MACE-MPA-0 (machine-learned potential) run on Mg2GeSiN4 (Pc) finished: bulk elastic modulus = 156 GPa
SevenNet-0 (machine-learned potential) run on lithium tetrafluoroantimonate(III) (R-3m) finished: bulk elastic modulus = 42 GPa
PBEsol run on bct Sn (I4/mmm) finished: bulk elastic modulus = 56 GPa; vs expt.: bulk modulus = 56.65 GPa (body-centered tetragonal, high-pressure phase, extrapolated to zero pressure, diamond anvil XRD)
PET-MAD-S 1.6 (machine-learned potential) run on In2Ga4PAs5 (Pm) finished: bulk elastic modulus = 61 GPa